Simulation summary

| Crystal | Space group | Method | Theoretical direct gap Eg^dir [eV] |
|---|---|---|---|
| Gd(CN2)Cl | P21/m | HSE06 | 4.95 |